Crystal  Symmetry  Case  Method  Remark  Log10 of the solubility in F atoms per host atom (100 °C)  Log10 of the solubility in F atoms per host atom (400 °C)  Log10 of the solubility in F atoms per host atom (800 °C)
NiSi$_{2}$ (nickel disilicide)  #225  $\mathrm{F_{i}}$ defect, HF and H$_{2}$ partial pressures of 1 bar each, compound formation neglected  r2SCAN+rVV10 on rescaled r2SCAN geometries  not checked against measurements  -36.1  -22.0  -15.4